Compound	Case	Method	Remark	Result
dangling bond on a silicon atom with two Si and one O nearest neighbors, in the vicinity of the Al<sub>2</sub>O<sub>3</sub>/Si(001) interface	0.6 Å into the Si from interface 2, the lower (001) face of Si against Al2O3, total charge 0, reaction: Si-H + HF → Si-F + H2	HISS + transition-state theory with a kT/h prefactor	one path at one site in one model; r2SCAN's zero-point terms may not suit the hybrids; not checked against measurements	log10 of the zero-point-corrected forward rate per second (at 125 °C) 6.3; log10 of the zero-point-corrected forward rate per second (at 400 °C) 9.2; log10 of the zero-point-corrected reverse rate per second (at 125 °C) -8.7; log10 of the zero-point-corrected reverse rate per second (at 400 °C) 0.3
regular silicon-silicon bond near the interface of SiO<sub>2</sub> with (001) silicon (structural model 2)	1.9 Å into the Si from interface 1, total charge 0, reaction: Si-Si + HF → Si-F + H-Si	r²SCAN+rVV10 + transition-state theory with a kT/h prefactor	one path at one site in one model; an end point may not be fully relaxed; the reactants have a lower arrangement; not checked against measurements	log10 of the zero-point-corrected forward rate per second (at 125 °C) -4.4; log10 of the zero-point-corrected forward rate per second (at 400 °C) 2.9
Ge dangling bond with three Ge back-bonds in the near-interface region of Ge(001) covered by GeO<sub>2</sub>	0.9 Å into the Ge from interface 1, total charge 0, reaction: Ge-Cl + H2O → Ge-OH + HCl	RPBE + transition-state theory with a kT/h prefactor	one path at one site in one model; not checked against measurements	log10 of the zero-point-corrected forward rate per second (at 125 °C) 4.0; log10 of the zero-point-corrected forward rate per second (at 400 °C) 7.9
O vacancy near the amorphous Hf<sub>0.5</sub>Zr<sub>0.5</sub>O<sub>2</sub>/amorphous SiO<sub>2</sub> interface	0.3 Å into the amorphous Hf0.5Zr0.5O2 from interface 1, total charge +2, reaction: H in the O vacancy + H on a nearby anion → the vacancy + H2	HSE06 + transition-state theory with a kT/h prefactor	one path at one site in one model; may include a change elsewhere in the stack; not checked against measurements	log10 of the zero-point-corrected forward rate per second (at 125 °C) -11.4; log10 of the zero-point-corrected forward rate per second (at 400 °C) -1.2; log10 of the zero-point-corrected reverse rate per second (at 125 °C) -8.6; log10 of the zero-point-corrected reverse rate per second (at 400 °C) 0.4
regular Al–O bond near the Al<sub>2</sub>O<sub>3</sub>/As-terminated In<sub>0.5</sub>Ga<sub>0.5</sub>As(001) interface	1.0 Å into the amorphous Al2O3 from interface 1, the upper As-terminated (001) face of In0.5Ga0.5As against Al2O3, total charge 0, reaction: Al-O + NH3 → Al-NH2 + H-O	HSE06 + transition-state theory with a kT/h prefactor	one path at one site in one model; the bonds that change differ from those named; an end point may not be fully relaxed; not checked against measurements	log10 of the zero-point-corrected forward rate per second (at 125 °C) -21.3; log10 of the zero-point-corrected forward rate per second (at 400 °C) -7.1
near-interface O dangling bond back-bonded to three Hf for amorphous HfO<sub>2</sub> on monolayer MoS<sub>2</sub>	1.4 Å into the amorphous HfO2 from interface 2, total charge 0, reaction: O-H → bare O + H on a nearby anion	RPBE + transition-state theory with a kT/h prefactor	one path at one site in one model; not checked against measurements	log10 of the zero-point-corrected forward rate per second (at 125 °C) 10.3; log10 of the zero-point-corrected forward rate per second (at 400 °C) 11.6; log10 of the zero-point-corrected reverse rate per second (at 125 °C) 10.2; log10 of the zero-point-corrected reverse rate per second (at 400 °C) 11.6
dangling bond on a germanium atom with two Ge and one O nearest neighbors, in the vicinity of the HfO<sub>2</sub>/Ge(001) interface	0.4 Å into the Ge from interface 2, the lower (001) face of Ge against HfO2, total charge +1, reaction: Ge-H → bare Ge + H in a nearby bond	r²SCAN + transition-state theory with a kT/h prefactor	one path at one site in one model; a route with other bond changes is lower; more than one step, with one saddle converged; a carrier stays in the bands, so the reacting atoms have another charge; not checked against measurements	log10 of the zero-point-corrected forward rate per second (at 125 °C) -7.3; log10 of the zero-point-corrected forward rate per second (at 400 °C) 1.2; log10 of the zero-point-corrected reverse rate per second (at 125 °C) 6.9; log10 of the zero-point-corrected reverse rate per second (at 400 °C) 9.6
Ga dangling bond back-bonded to three N atoms near the HfO<sub>2</sub>/GaN(0001) interface	0.7 Å into the GaN from interface 1, the Ga face, (0001), of GaN against HfO2, total charge 0, reaction: Ga• + HF → Ga-F + H	r²SCAN + transition-state theory with a kT/h prefactor	one path at one site in one model; the released atom ends up bonded, not free; not checked against measurements	log10 of the zero-point-corrected forward rate per second (at 125 °C) 5.3; log10 of the zero-point-corrected forward rate per second (at 400 °C) 8.7
a Ga dangling bond (backed by three N) near the interface of SiO2 on the polar faces of Al0.25Ga0.75N	0.6 Å into the Al0.25Ga0.75N from interface 1, the metal face, (0001), of Al0.25Ga0.75N against SiO2, total charge 0, reaction: among the atoms of Ga• + H2O, a step that breaks Ga-O and O-H and forms Al-O, Ga-H, Ga-O and Ga-O	RPBE + transition-state theory with a kT/h prefactor	one path at one site in one model; a more direct path may be much lower; may include a change elsewhere in the stack; the reactants have a lower arrangement; not checked against measurements	log10 of the zero-point-corrected forward rate per second (at 125 °C) -2.9; log10 of the zero-point-corrected forward rate per second (at 400 °C) 3.8
V_N near the Si<sub>3</sub>N<sub>4</sub>/Al<sub>0.25</sub>Ga<sub>0.75</sub>N interface on the polar faces of Al<sub>0.25</sub>Ga<sub>0.75</sub>N	3.4 Å into the amorphous Si3N4 from interface 1, the metal face, (0001), of Al0.25Ga0.75N against Si3N4, total charge +1, reaction: the N vacancy + H2 → 2 H on its cations	HSE06 + transition-state theory with a kT/h prefactor	one path at one site in one model; not checked against measurements	log10 of the zero-point-corrected forward rate per second (at 125 °C) 3.0; log10 of the zero-point-corrected forward rate per second (at 400 °C) 7.3; log10 of the zero-point-corrected reverse rate per second (at 125 °C) -7.8; log10 of the zero-point-corrected reverse rate per second (at 400 °C) 0.9
O monovacancy close to the am-SiO<sub>2</sub>/beta-Ga<sub>2</sub>O<sub>3</sub>(-201) heterointerface	5.1 Å into the amorphous SiO2 from interface 1, total charge 0, reaction: Si-Si + H2O → Si-OH + H-Si	RPBE + transition-state theory with a kT/h prefactor	one path at one site in one model; an end point may not be fully relaxed; not checked against measurements	log10 of the zero-point-corrected forward rate per second (at 125 °C) 2.8; log10 of the zero-point-corrected forward rate per second (at 400 °C) 7.1
a Si dangling bond (backed by two Si and one O) near the interface of HfSiO4 on Si(001)	0.6 Å into the Si from interface 2, the lower (001) face of Si against HfSiO4, total charge 0, reaction: Si-H + H2O → Si-OH + H2	r²SCAN+rVV10 + transition-state theory with a kT/h prefactor	one path at one site in one model; not checked against measurements	log10 of the zero-point-corrected forward rate per second (at 125 °C) -4.1; log10 of the zero-point-corrected forward rate per second (at 400 °C) 3.1; log10 of the zero-point-corrected reverse rate per second (at 125 °C) -3.9; log10 of the zero-point-corrected reverse rate per second (at 400 °C) 3.2
near-interface O dangling bond back-bonded to three Hf for amorphous HfO<sub>2</sub> on monolayer WS<sub>2</sub>	1.8 Å into the amorphous HfO2 from interface 1, total charge 0, reaction: O-H → bare O + H on a nearby anion	RPBE + transition-state theory with a kT/h prefactor	one path at one site in one model; not checked against measurements	log10 of the zero-point-corrected forward rate per second (at 125 °C) 4.8; log10 of the zero-point-corrected forward rate per second (at 400 °C) 8.4; log10 of the zero-point-corrected reverse rate per second (at 125 °C) -0.4; log10 of the zero-point-corrected reverse rate per second (at 400 °C) 5.3
three-N-backbonded Si dangling bond near the interface of SiO<sub>2</sub> on Si<sub>3</sub>N<sub>4</sub>	6.8 Å into the amorphous Si3N4 from interface 1, total charge 0, reaction: Si-H → bare Si + H on a nearby anion	HISS + transition-state theory with a kT/h prefactor	one path at one site in one model; not checked against measurements	log10 of the zero-point-corrected forward rate per second (at 125 °C) -23.0; log10 of the zero-point-corrected forward rate per second (at 400 °C) -8.1; log10 of the zero-point-corrected reverse rate per second (at 125 °C) 3.7; log10 of the zero-point-corrected reverse rate per second (at 400 °C) 7.7
SiO<sub>2</sub> on Si<sub>0.5</sub>Ge<sub>0.5</sub>(001) coherently strained to Si	Si dangling bond (backed by two Si and one Ge, a centre of the Pb family) near the interface, 0.9 Å into the Si0.5Ge0.5 from interface 1, total charge 0, reaction: Si-H → bare Si + H on a nearby anion	RPBE + transition-state theory with a kT/h prefactor	one path at one site in one model; the same calculation in HSE06 missed its lab check	log10 of the zero-point-corrected forward rate per second (at 125 °C) -9.0; log10 of the zero-point-corrected forward rate per second (at 400 °C) 0.2
near-interfacial O vacancy in the am-Al<sub>2</sub>O<sub>3</sub>/ZnO(11-20) heterostructure	1.7 Å into the amorphous Al2O3 from interface 1, total charge +2, reaction: H in the O vacancy + H on a nearby anion → the vacancy + H2	r²SCAN + transition-state theory with a kT/h prefactor	one path at one site in one model; not checked against measurements	log10 of the zero-point-corrected forward rate per second (at 125 °C) 10.5; log10 of the zero-point-corrected forward rate per second (at 400 °C) 11.7; log10 of the zero-point-corrected reverse rate per second (at 125 °C) 7.9; log10 of the zero-point-corrected reverse rate per second (at 400 °C) 10.2
O vacancy near the amorphous HfO<sub>2</sub>/amorphous SiO<sub>2</sub> interface	0.3 Å into the amorphous SiO2 from interface 2, total charge +1, reaction: H in the O vacancy → the vacancy + H on a nearby anion	r²SCAN + transition-state theory with a kT/h prefactor	one path at one site in one model; not checked against measurements	log10 of the zero-point-corrected forward rate per second (at 125 °C) -16.0; log10 of the zero-point-corrected forward rate per second (at 400 °C) -4.0
vacant O site near the interface of SiO<sub>2</sub> on the (110) surface of Si<sub>0.75</sub>Ge<sub>0.25</sub> strained to Si	0.1 Å into the Si0.75Ge0.25 from interface 1, total charge 0, reaction: Si-Si + H2O → Si-OH + H-Si	RPBE + transition-state theory with a kT/h prefactor	one path at one site in one model; an end point may not be fully relaxed; not checked against measurements	log10 of the zero-point-corrected forward rate per second (at 125 °C) -3.2; log10 of the zero-point-corrected forward rate per second (at 400 °C) 3.6; log10 of the zero-point-corrected reverse rate per second (at 125 °C) -8.4; log10 of the zero-point-corrected reverse rate per second (at 400 °C) 0.5
a C dangling bond (backed by three Si) near the interface of SiO2 on the polar faces of 4H-SiC	0.8 Å into the 4H-SiC from interface 2, the C face, (000-1), of 4H-SiC against SiO2, total charge 0, reaction: C• + H2S → C-SH + H	r²SCAN+rVV10 + transition-state theory with a kT/h prefactor	one path at one site in one model; the bonds that change differ from those named; not checked against measurements	log10 of the zero-point-corrected forward rate per second (at 125 °C) -13.1; log10 of the zero-point-corrected forward rate per second (at 400 °C) -2.2
near-interface N-Ga3 dangling bond for Al<sub>2</sub>SiO<sub>5</sub> on GaN(0001)	1.1 Å into the GaN from interface 2, the N face, (000-1), of GaN against Al2SiO5, total charge 0, reaction: N-H + H′2 → N-H′ + HH′	RPBE + transition-state theory with a kT/h prefactor	one path at one site in one model; not checked against measurements	log10 of the zero-point-corrected forward rate per second (at 125 °C) -4.8; log10 of the zero-point-corrected forward rate per second (at 400 °C) 2.7; log10 of the zero-point-corrected reverse rate per second (at 125 °C) -4.8; log10 of the zero-point-corrected reverse rate per second (at 400 °C) 2.7
near-interface N dangling bond with two Si back bonds for Si<sub>3</sub>N<sub>4</sub> on polar-oriented GaN	2.7 Å into the amorphous Si3N4 from interface 1, the Ga face, (0001), of GaN against Si3N4, total charge 0, reaction: N-H + H′2 → N-H′ + HH′	r²SCAN+rVV10 + transition-state theory with a kT/h prefactor	one path at one site in one model; only one step of a longer route, starting from an intermediate; not checked against measurements	log10 of the zero-point-corrected forward rate per second (at 125 °C) -2.5; log10 of the zero-point-corrected forward rate per second (at 400 °C) 4.0; log10 of the zero-point-corrected reverse rate per second (at 125 °C) -2.5; log10 of the zero-point-corrected reverse rate per second (at 400 °C) 4.1
a Si dangling bond (backed by two Si and one Ge) near the interface of HfO2/SiO2 on Si0.75Ge0.25(001) strained to Si	0.4 Å into the Si0.75Ge0.25 from interface 1, the upper (001) face of Si0.75Ge0.25 against SiO2, total charge 0, reaction: Si• + NH3 → Si-NH2 + H	HISS + transition-state theory with a kT/h prefactor	one path at one site in one model; the bonds that change differ from those named; the released atom ends up bonded, not free; not checked against measurements	log10 of the zero-point-corrected forward rate per second (at 125 °C) -3.3; log10 of the zero-point-corrected forward rate per second (at 400 °C) 3.5
a Ga dangling bond (backed by two Sb and one O) near the interface of Al2O3 on Ga-terminated GaSb(001)	0.2 Å into the GaSb from interface 1, the upper cation-terminated (001) face of GaSb against Al2O3, total charge 0, reaction: Ga• + H2O → Ga-OH + H	RPBE + transition-state theory with a kT/h prefactor	one path at one site in one model; more than one step, with one saddle converged; the released atom ends up bonded, not free; the reactants have a lower arrangement; not checked against measurements	log10 of the zero-point-corrected forward rate per second (at 125 °C) 9.7; log10 of the zero-point-corrected forward rate per second (at 400 °C) 11.3
an O vacancy near the interface of Si4O5N2 on Si(001)	1.9 Å into the amorphous Si4O5N2 from interface 1, total charge 0, reaction: Si-Si + HF → Si-F + H-Si	r²SCAN + transition-state theory with a kT/h prefactor	one path at one site in one model; not checked against measurements	log10 of the zero-point-corrected forward rate per second (at 125 °C) 6.5; log10 of the zero-point-corrected forward rate per second (at 400 °C) 9.4; log10 of the zero-point-corrected reverse rate per second (at 125 °C) -13.6; log10 of the zero-point-corrected reverse rate per second (at 400 °C) -2.6
V_O near the SiO<sub>2</sub>/GaN interface on the polar faces of GaN	6.1 Å into the amorphous SiO2 from interface 1, the Ga face, (0001), of GaN against SiO2, total charge 0, reaction: Si-Si + H2 → Si-H + H-Si	HISS + transition-state theory with a kT/h prefactor	one path at one site in one model; may include a change elsewhere in the stack; not checked against measurements	log10 of the zero-point-corrected forward rate per second (at 125 °C) -13.4; log10 of the zero-point-corrected forward rate per second (at 400 °C) -2.4; log10 of the zero-point-corrected reverse rate per second (at 125 °C) -37.4; log10 of the zero-point-corrected reverse rate per second (at 400 °C) -16.6
an O vacancy near the interface of amorphous Al2O3 on β-Ga2O3(-201)	3.3 Å into the β-Ga2O3 from interface 1, total charge +2, reaction: H in the O vacancy + H on a nearby anion → the vacancy + H2	HISS + transition-state theory with a kT/h prefactor	one path at one site in one model; not checked against measurements	log10 of the zero-point-corrected forward rate per second (at 125 °C) -7.3; log10 of the zero-point-corrected forward rate per second (at 400 °C) 1.2; log10 of the zero-point-corrected reverse rate per second (at 125 °C) 0.6; log10 of the zero-point-corrected reverse rate per second (at 400 °C) 5.9
V_O close to the interface of SiO<sub>2</sub> with unstrained Si<sub>0.25</sub>Ge<sub>0.75</sub>(001)	0.1 Å into the Si0.25Ge0.75 from interface 1, total charge 0, reaction: Si-Si + H2 → Si-H + H-Si	HSE06 + transition-state theory with a kT/h prefactor	one path at one site in one model; may include a change elsewhere in the stack; the reactants have a lower arrangement; not checked against measurements	log10 of the zero-point-corrected forward rate per second (at 125 °C) -14.8; log10 of the zero-point-corrected forward rate per second (at 400 °C) -3.2
V_O near the Al<sub>2</sub>O<sub>3</sub>/GaN(0001) interface	1.1 Å into the amorphous Al2O3 from interface 2, the N face, (000-1), of GaN against Al2O3, total charge +2, reaction: among the atoms of H in the O vacancy + H on a nearby anion, a step that breaks N-H, Al-H, Al-O, Al-H and Al-O and forms N-Al, Al-H, Al-H and O-H	HSE06 + transition-state theory with a kT/h prefactor	one path at one site in one model; a more direct path may be much lower; not checked against measurements	log10 of the zero-point-corrected forward rate per second (at 125 °C) -1.6; log10 of the zero-point-corrected forward rate per second (at 400 °C) 4.6; log10 of the zero-point-corrected reverse rate per second (at 125 °C) -3.6; log10 of the zero-point-corrected reverse rate per second (at 400 °C) 3.4
a regular N atom near the interface of Si3N4 on Si(001)	0.1 Å into the Si from interface 1, total charge +1, reaction: H in a bond of the channel → H on the interface's N	HSE06 + transition-state theory with a kT/h prefactor	one path at one site in one model; not checked against measurements	log10 of the zero-point-corrected forward rate per second (at 125 °C) -0.3; log10 of the zero-point-corrected forward rate per second (at 400 °C) 5.4
a regular Al-O bond near the interface of amorphous Al2O3 on SnO(001)	1.5 Å into the amorphous Al2O3 from interface 1, total charge 0, reaction: Al-O + H2 → Al-H + H-O	HSE06+D3(BJ) + transition-state theory with a kT/h prefactor	one path at one site in one model; not checked against measurements	log10 of the zero-point-corrected forward rate per second (at 125 °C) 8.0; log10 of the zero-point-corrected forward rate per second (at 400 °C) 10.2; log10 of the zero-point-corrected reverse rate per second (at 125 °C) 6.6; log10 of the zero-point-corrected reverse rate per second (at 400 °C) 9.4